Calculated properties

Crystal & System & Functional & Remark & Energy change on moving the solute from a substitutional site in bulk CuAl2 to the most stable segregation site [eV] \\
\hline
substitutional Ta on Cu sites at the (112)[1-10] symmetric tilt grain boundary of θ-phase CuAl2 & one solute atom per 0.83 nm² & DFT-PBEsol & not checked against measurements & -1.36 \\